Calculated properties

zinc-blende-type Al0.75Sc0.25N alloyed with Ge, with cation-site fractions of 6.25% Ge and 2.08% compensating vacancies, stress-free, one quasi-random Al32Sc12Ge3N48 cell / PBEsol (remark: not checked against measurements) / energy relative to the wurtzite phase 93.8 meV per formula unit